Simulation summary

r²SCAN run on amorphous InGaZnO4 of low density (5.53 g/cm³), 12 O atoms (those within 4 Å of the defect) at an O vacancy (charge 0; the missing O was bonded to 1 In, 1 Ga and 2 Zn; nearest metals In at 1.9 Å, Zn at 2.0 Å, Zn at 2.2 Å, Ga at 2.3 Å and Zn at 3.6 Å) (remark: not checked against measurements; a learned potential made the glass) finished: mean initial-state O 1s binding-energy shift (relative to the same atoms without the defect) = 0.09 eV